DFT results

transition-state theory on rev-vdW-DF2//r²SCAN+rVV10 run on amorphous Si3N4 film surface with NH2 and NH site densities of 4.3 and 4.3 nm⁻², respectively, SiH2I2 adsorbed, 1.16 nm² supercell, gas pressure 10 Pa (remark: not checked against measurements; one patch of a glass that a learned potential made; the adsorbed molecule has a nearly broken bond; the slab has a lower form) finished: log10 of the equilibrium fractional coverage by the intact molecule, ignoring reactions (250 °C) = -6.0
PBE0-D3(BJ) on r²SCAN+rVV10 geometries run on SiO2 in the amorphous state, reaction Si-O + HBr → Si-Br + H-O of one molecule with one Si-O bond, one site chosen for a low-lying TS, d(Si–O) = 1.63 Å, ∠Si–O–Si = 122°, 4 O on the attacked Si, 2 Si on the leaving O (remark: the same calculation in r2SCAN+rVV10 missed its lab check on reaction energies; a learned potential made the glass) finished: reaction energy (from the free gas and the empty glass, negative if favourable) = 0.44 eV
HSE06 (partly with r²SCAN force constants) + T-matrix and Boltzmann transport run on BN (F-43m), Mo on B's site, charge +1, 2 unpaired electrons, no free-carrier scattering, 1e20 defects/cm³ (remark: the same calculation in r2SCAN missed its lab check on dopants that give free carriers; leaves out scattering by the defect's spin or reorientation; from a small supercell, whose images affect the defect strongly) finished: mean phonon-defect scattering rate from the mass change alone (3 THz) = 1.4 ns⁻¹, mean phonon-defect scattering rate from the mass change alone (4 THz) = 6.1 ns⁻¹, mean phonon-defect scattering rate from the mass change alone (6 THz) = 130 ns⁻¹, mean phonon-defect scattering rate from the mass change alone (8 THz) = 580 ns⁻¹, mean phonon-defect scattering rate from the mass change alone (12 THz) = 82 ns⁻¹, mean phonon-defect scattering rate from the mass change alone (16 THz) = 61 ns⁻¹
r²SCAN with half a core hole run on a-In–Ga–Zn–O with cation ratio In:Ga:Zn = 1:1:4, O atom (of a hydroxyl; neighbours Zn at 2.16 Å (which has 5 O), In at 2.20 Å (6 O), In at 2.26 Å (6 O); H at 0.977 Å; 0.98 Å from the defect) at interstitial H (charge +1; as a hydroxyl; nearest metals Zn at 2.5 Å, Zn at 2.5 Å, In at 2.6 Å, Zn at 2.7 Å and In at 2.7 Å), 1 eV broadening applied, energy calibrant: measured ZnO peak (remark: not checked against measurements; a learned potential made the glass; includes a lasting rearrangement of the glass) finished: peak cross-section of the O K-edge absorption (1st of 4 peaks) = 0.94 Mb, peak cross-section of the O K-edge absorption (2nd of 4 peaks) = 0.92 Mb, peak cross-section of the O K-edge absorption (3rd of 4 peaks) = 1.04 Mb, peak cross-section of the O K-edge absorption (4th of 4 peaks) = 1.01 Mb
B2GP-PLYP-D3(BJ)//ωB97X-D3(BJ) run on gaseous OsBr3⁻, quintet, anion of: osmium tribromide finished: electronic energy of the triplet relative to the quintet = 0.51 eV
ωB97M-V//ωB97X-D3(BJ) run on gaseous SnMe(NH2)3, name: triamido(methyl)tin (remark: not checked against measurements) finished: vertical ionization energy = 8.97 eV, adiabatic ionization energy = 8.25 eV
PBEsol on HSE06 geometries run on polar-oriented GaN with SiO2 overlayers, Ga dangling bond (backed by three N) with added H (charge +2; 1.1 Å into the amorphous SiO2 from the interface at the Ga face (0001) of GaN; nearest its centre are O at 1.9 Å, Ga at 2.3 Å and H at 2.3 Å) in a stack (remark: atoms' shifts narrowly missed their lab check; one small model of the interface; the passivant doesn't stay bonded at the defect; a bond of the stack has broken; the defect has rebonded away from its first site) finished: initial-state O 1s binding-energy shift caused by the defect (one atom 1.9 Å from the defect's centre) = 3.90 eV, initial-state Ga 2p binding-energy shift caused by the defect (one atom 2.3 Å from the defect's centre) = 2.11 eV, initial-state O 1s binding-energy shift caused by the defect (one atom 2.4 Å from the defect's centre) = 1.50 eV, initial-state Si 2p binding-energy shift caused by the defect (one atom 2.6 Å from the defect's centre) = 1.83 eV, initial-state Si 2p binding-energy shift caused by the defect (one atom 2.7 Å from the defect's centre) = 1.82 eV, initial-state O 1s binding-energy shift caused by the defect (one atom 2.7 Å from the defect's centre) = 1.48 eV
DFT-r2SCAN run on Ta4N3 (I4/mmm, #139), vacancy-mediated W diffusion, ordered-alloy cell, substitutional defect at Ta as a complex with a Ta monovacancy finished: Bader charge of W (at the transition state) = 1.01 e, magnetic moment of W (at the transition state) = 0.0 μB, relaxation volume (at the transition state) = -4.0 Å³, shortest W-N distance (at the transition state) = 2.18 Å, shortest W-Ta distance (at the transition state) = 2.79 Å